crystal & symmetry & system & theory & remark & result \\
\hline
Li & Fm-3m & +3% biaxial strain in the (111) plane & MEAM (force field) & - & energy relative to the unstrained cell 3.154 meV/atom; mean in-plane stress, positive in tension 0.743 GPa \\
Al1 Fe3 H1 & Pm-3m, no. 221 & -2.4% uniaxial strain along [110], other dimensions held & MACE-MPA-0 (machine-learned potential) & - & energy relative to the unstrained cell 6.187 meV/atom; uniaxial stress, positive in tension -8.785 GPa \\
HfZrTi2Si4 & Pm & +3% uniaxial strain along [010], other dimensions held & PET-OMAD-S (machine-learned potential) & - & energy relative to the unstrained cell 10.53 meV/atom; uniaxial stress, positive in tension 6.772 GPa \\
C2 Si1 W1 & P3m1, no. 156 & +2.4% biaxial strain in the (10-10) plane & PET-MAD-S 1.6 (machine-learned potential) & - & energy relative to the unstrained cell 19.30 meV/atom; mean in-plane stress, positive in tension 11.09 GPa \\
Al1 Ga1 P2 & P3m1, no. 156 & +1% uniaxial strain along [0001], other dimensions held & GFN1-xTB (tight binding) & - & energy relative to the unstrained cell 0.981 meV/atom; uniaxial stress, positive in tension 1.412 GPa \\
Mg2 O5 Zn3 & Imm2, no. 44 & +0.5% biaxial strain in the (010) plane & MACE-MPA-0+D3(BJ) (machine-learned potential) & - & energy relative to the unstrained cell 0.422 meV/atom; mean in-plane stress, positive in tension 1.113 GPa \\
CoNi3Si8 & Cmmm & +2.25% shear strain between [100] and [001] & GFN1-xTB (tight binding) & - & energy relative to the unstrained cell 0.201 meV/atom; shear stress 0.177 GPa \\
Mo1 N2 W1 & Pmm2, no. 25 & -0.75% uniaxial strain along [010] & SevenNet-l3i5 (machine-learned potential) & - & energy relative to the unstrained cell 0.760 meV/atom; uniaxial stress, positive in tension -3.135 GPa \\
Hf2ZrTiSe8 & P-3m1 & +2.4% biaxial strain in the (0001) plane & r²SCAN+D3(BJ) & - & energy relative to the unstrained cell 11.81 meV/atom; mean in-plane stress, positive in tension 3.180 GPa \\
Hf1 S2 Se2 Zr1 & - & sheet, +1% biaxial strain in its plane & PBE & - & energy relative to the unstrained cell 2.001 meV/atom; mean in-plane stress, positive in tension 0.830 N/m \\
α-Si3N4 & - & +0.8% biaxial strain in the (10-10) plane & GFN1-xTB (tight binding) & - & energy relative to the unstrained cell 1.575 meV/atom; mean in-plane stress, positive in tension 2.732 GPa \\
C4 Hf1 Nb1 Ta2 & P2/m, no. 10 & +3% shear strain between [010] and [001] & PET-OMAD-S (machine-learned potential) & doubtful: a label or description may not fit the structure that was computed & energy relative to the unstrained cell 5.057 meV/atom; shear stress 4.857 GPa \\
Mo1 Se4 W1 & - & sheet, +1.5% uniaxial strain in its plane, at right angles to a shortest lattice vector, other dimensions held & Stillinger-Weber (force field) & - & energy relative to the unstrained cell 2.597 meV/atom; uniaxial stress, positive in tension 1.748 N/m \\
As1 In3 N1 P1 & P3m1, no. 156 & +0.75% uniaxial strain along [0001] & PET-OMat-S (machine-learned potential) & - & energy relative to the unstrained cell 0.443 meV/atom; uniaxial stress, positive in tension 0.776 GPa \\
N2 O1 Ti2 & Cmc21, no. 36 & +1% uniaxial strain along [100] & PBE & - & energy relative to the unstrained cell 0.549 meV/atom; uniaxial stress, positive in tension 1.066 GPa \\
Ga3 Pd7 & C2/m, no. 12 & -1% biaxial strain in the (001) plane & PET-OMAD-S (machine-learned potential) & - & energy relative to the unstrained cell 2.366 meV/atom; mean in-plane stress, positive in tension -2.689 GPa \\